Calculated properties

| Crystal | Space group | System | Theory | Volume per atom [Å³ per atom] |
|---|---|---|---|---|
| Pt₂Ag₅Au₅ | Pmmm | uniaxial strain ∥ [010]: +1% | r2SCAN | 17.0 |